Computed values

Within transition-state theory on r²SCAN+rVV10, the reaction Hf(NMe2)4 → C8H23HfN4* + H* (by C-H scission; Hf(NMe2)4 = tetrakis(dimethylamido)hafnium) at a full inhibitor layer of FC6H4NH2 (bound by FC6H4NH2 → C6H5NF* + ½ H2; 2.7 per nm²), less one molecule per cell, on bare W(110) (1.48 nm² cell, gas at 10 Pa) (remark: not checked against measurements; assumes that the H is carried off; with estimated vibrations) is found to have a base-10 logarithm of the per-site net rate in s⁻¹ at 150 °C, assuming no competing reactions of 4.1, a base-10 logarithm of the per-site net rate in s⁻¹ at 250 °C, assuming no competing reactions of 4.0 and a base-10 logarithm of the per-site net rate in s⁻¹ at 350 °C, assuming no competing reactions of 3.1.
The reaction O-H* + HfCl4 → O-HfCl3* + HCl at a full inhibitor layer of CF3C2H4SH (bound by CF3C2H4SH + OH* → C3H4SF3* + H2O; 3.3 per nm²) on amorphous HfO2 film surface with an areal OH density of 6.7/nm² (1.19 nm² periodic slab, gas held at 10 Pa) was studied in transition-state theory on rev-vdW-DF2//r²SCAN+rVV10 (remark: not checked against measurements; an unconfirmed saddle; one patch of a glass that a learned potential made; the separated products may be too high; with estimated vibrations), where its base-10 logarithm of the per-site net rate in s⁻¹ at 150 °C, assuming no competing reactions equals 3.4, its base-10 logarithm of the per-site net rate in s⁻¹ at 250 °C, assuming no competing reactions equals 2.7 and its base-10 logarithm of the per-site net rate in s⁻¹ at 350 °C, assuming no competing reactions equals 2.1.